First-principles data

Ti6CuSe2 (titanium copper selenide) (P-62m) / HSE06 / V/N: 16 Å3/atom
intermetallic TaTiW4Re8 (Amm2) / r²SCAN / V/N: 15 Å3/atom
CsAcTe2 (cesium actinium telluride) (R-3m) / r²SCAN / V/N: 47 Å3/atom
intermetallic Sc3Ir2Cu (Cmmm) / PET-OMat-S (machine-learned potential) / V/N: 17 Å3/atom
Cs2BaSrTe2F2 (P4mm) / SCAN0 / V/N: 33 Å3/atom
intermetallic NpAl4 (Imma) / r²SCAN (remark: not the ground state) / V/N: 19 Å3/atom
In2NbVO8 (indium niobium vanadium oxide) (I-4) / PBEsol / V/N: 11 Å3/atom
Mg5ZnS5Se (R3) / MACE-MPA-0 (machine-learned potential) / V/N: 23 Å3/atom
TiAuIn (Cmcm) / r2SCAN+D3(BJ)+SOC / V/N: 18 Å3/atom
intermetallic Sc2AuAl3 (P63/mmc) / PBEsol / V/N: 18 Å3/atom
W2S3Se (P21/m) / rev-vdW-DF2 / V/N: 19 Å3/atom
LiCdInTe2Se (P1) / PBEsol / V/N: 31 Å3/atom
Mn2IrO4 (manganese iridium oxide) (Cmmm) / vdW-DF-cx / V/N: 11 Å3/atom
intermetallic ZrNbMn4 (P-3m1) / MACE-MPA-0 (machine-learned potential) / V/N: 14 Å3/atom
intermetallic BaIrRh2In4 (R-3m) / r²SCAN / V/N: 23 Å3/atom
Sc3Ag3TeSe5 (P31m) / PBEsol / V/N: 22 Å3/atom